Computed values

Sn3PS4F3 (R3), neutral Sn-on-S antisite (site 2 of 2), 33-atom cell, from the pure elements by r²SCAN (remark: doubtful: it includes the strain energy of another functional's geometry) => defect formation enthalpy ΔHf 2.12 eV
InGa2Al4N7 (R3m), neutral Al vacancy (site 3 of 4), 42-atom cell, from the pure elements by PBEsol => defect formation enthalpy ΔHf 8.88 eV
lead tin sulfide Pb5Sn3S8 (Pmm2), neutral S-site vacancy (V_S) (site 2 of 6), relative to the pure elements, supercell of 32 atoms by rSCAN => defect formation enthalpy ΔHf 2.02 eV
intermetallic MgPt2Al (I4/mmm), neutral Al-site vacancy (V_Al), relative to the pure elements, supercell of 32 atoms by optB88-vdW (remark: doubtful: it includes the strain energy of another functional's geometry) => defect formation enthalpy ΔHf 1.52 eV
lanthanum platinum copper silicide La2Pt4CuSi3 (C222), neutral La-site vacancy (V_La), relative to the pure elements, supercell of 40 atoms by HSE06 (remark: doubtful: it includes the strain energy of another functional's geometry) => defect formation enthalpy ΔHf 5.05 eV
zirconium nickel germanide ZrNi3Ge2 (P6_3/mmc), neutral Zr-site vacancy (V_Zr), relative to the pure elements, supercell of 36 atoms by r2SCAN+rVV10 => defect formation enthalpy ΔHf 3.69 eV
hafnium tantalum carbide HfTa3C4 (Cmmm), neutral Hf-site vacancy (V_Hf), relative to the pure elements, supercell of 32 atoms by MACE-MPA-0 (machine-learned potential) => defect formation enthalpy ΔHf 5.42 eV
intermetallic MoCo4Pt (F-43m), neutral Mo on the Pt site (Mo_Pt), relative to the pure elements, supercell of 24 atoms by WC (remark: doubtful: it includes the strain energy of another functional's geometry) => defect formation enthalpy ΔHf 0.32 eV
Sc3Cu4Sn2 (P31m), neutral Cu vacancy (6-fold site), 27-atom cell, from the pure elements by PET-OMAD-S (machine-learned potential) => defect formation enthalpy ΔHf 1.38 eV
Ca2SnBiO6 (R3), neutral Sn-on-Ca antisite (site 1 of 2), 30-atom cell, from the pure elements by r2SCAN+SOC => defect formation enthalpy ΔHf 1.49 eV
intermetallic TiPd4Al3 (R-3m), neutral Al on the Ti site (Al_Ti), relative to the pure elements, supercell of 32 atoms by r2SCAN+SOC (remark: doubtful: it includes the strain energy of another functional's geometry) => defect formation enthalpy ΔHf -0.40 eV
RuNiCu2Al4 (Amm2), neutral Ru vacancy, 32-atom cell, from the pure elements by PBEsol => defect formation enthalpy ΔHf 1.48 eV
niobium iron boride Nb2FeB2 (P4/mbm), neutral Fe-site vacancy (V_Fe), relative to the pure elements, supercell of 30 atoms by HSE06 (remark: doubtful: it includes the strain energy of another functional's geometry) => defect formation enthalpy ΔHf 2.23 eV
Y4Si3 (I-43d), neutral Y vacancy, 28-atom cell, Si-rich by SevenNet-0 (machine-learned potential) => defect formation enthalpy ΔHf 1.62 eV
intermetallic Pt2Pd5 (C2/m), neutral Pt-site vacancy (V_Pt), 28-atom cell, Pd-rich growth conditions by r2SCAN+SOC (remark: doubtful: it includes the strain energy of another functional's geometry) => defect formation enthalpy ΔHf 1.20 eV
Al2B4N3P3 (C222), neutral P-site vacancy (V_P) (next to 4 B), relative to the pure elements, supercell of 48 atoms by PBEsol+D3(BJ) (remark: doubtful: it includes the strain energy of another functional's geometry) => defect formation enthalpy ΔHf 2.71 eV
titanium zinc nitride Ti3ZnN (Pm-3m), neutral Ti on the Zn site (Ti_Zn), relative to the pure elements, supercell of 35 atoms by PBEsol => defect formation enthalpy ΔHf 1.00 eV
sodium palladium oxide Na2PdO3 (C2/m), neutral interstitial Li (Li_i), relative to the pure elements, supercell of 36 atoms by PET-OMat-S (machine-learned potential) => defect formation enthalpy ΔHf -0.45 eV
cesium gallium selenide CsGaSe2 (C2/c), neutral Cs-site vacancy (V_Cs), relative to the pure elements, supercell of 32 atoms by LDA (remark: doubtful: it includes the strain energy of another functional's geometry) => defect formation enthalpy ΔHf 3.71 eV
intermetallic Sr2Au4AgSn3 (P-4m2), neutral Sr-site vacancy (V_Sr), relative to the pure elements, supercell of 30 atoms by GAM (remark: doubtful: it includes the strain energy of another functional's geometry) => defect formation enthalpy ΔHf 1.43 eV
intermetallic CaAuAl (Pnma), neutral Al on the Ca site (Al_Ca), relative to the pure elements, supercell of 24 atoms by PBEsol => defect formation enthalpy ΔHf 1.48 eV
intermetallic CuAl7 (P1), neutral Cu on the Al site (Cu_Al) (next to 12 Al), 32-atom cell, Al-rich growth conditions by r2SCAN+D4 (remark: doubtful: it includes the strain energy of another functional's geometry) => defect formation enthalpy ΔHf -0.03 eV
intermetallic SrIr4Zn8 (C2/m), neutral Ir-site vacancy (V_Ir), relative to the pure elements, supercell of 26 atoms by r²SCAN => defect formation enthalpy ΔHf 1.55 eV
intermetallic Ba4Au3Zn (Pmm2), neutral Zn-site vacancy (V_Zn), relative to the pure elements, supercell of 32 atoms by PET-OMAD-S (machine-learned potential) => defect formation enthalpy ΔHf 0.33 eV
iron iridium silicide Fe3IrSi4 (R3), neutral Fe on the Ir site (Fe_Ir), relative to the pure elements, supercell of 32 atoms by LDA (remark: doubtful: it includes the strain energy of another functional's geometry) => defect formation enthalpy ΔHf -0.15 eV
TaW4Ir5 (P4/mmm), neutral W vacancy (site 2 of 2), 40-atom cell, from the pure elements by MS0 (remark: doubtful: it includes the strain energy of another functional's geometry) => defect formation enthalpy ΔHf 3.60 eV
FeCoNiB3 (Cm), neutral B vacancy (site 4 of 6), 36-atom cell, from the pure elements by N12 (remark: doubtful: it includes the strain energy of another functional's geometry) => defect formation enthalpy ΔHf 1.31 eV
beryllium zinc selenide BeZnSe2 (Cm), neutral interstitial Cu (Cu_i), relative to the pure elements, supercell of 32 atoms by r2SCAN+D4 (remark: doubtful: it includes the strain energy of another functional's geometry) => defect formation enthalpy ΔHf 3.36 eV
intermetallic TiTa6W5 (Immm), neutral Ta-site vacancy (V_Ta) (next to 1 Ti and 7 W), relative to the pure elements, supercell of 24 atoms by r²SCAN => defect formation enthalpy ΔHf 4.81 eV
AgPbBr3 (Pm), neutral Br vacancy (site 1 of 3), 35-atom cell, from the pure elements by r2SCAN+rVV10 (remark: doubtful: it includes the strain energy of another functional's geometry) => defect formation enthalpy ΔHf 3.14 eV
W2Cr2CN3 (P-6m2), neutral C-site vacancy (V_C), relative to the pure elements, supercell of 32 atoms by r²SCAN => defect formation enthalpy ΔHf 0.66 eV
intermetallic AgAl6 (R-3m), neutral Al interstitial (Al_i), 28-atom cell, Ag-rich growth conditions by r²SCAN => defect formation enthalpy ΔHf 4.05 eV